First-principles data

DFT-r2SCAN run on calcium aluminum germanide Ca2Al3Ge (space group Pmm2, no. 25) finished: bulk modulus K = 48 GPa
DFT-r2SCAN run on barium strontium zinc germanide BaSrZn2Ge2 (space group P-3m1, no. 164) finished: shear modulus = 37.0 GPa, modulus of elasticity = 88.5 GPa, lateral contraction ratio ν = 0.20, ρ = 5.34 g/cm³, K = 47.7 GPa, elastic anisotropy index Aᵁ = 0.32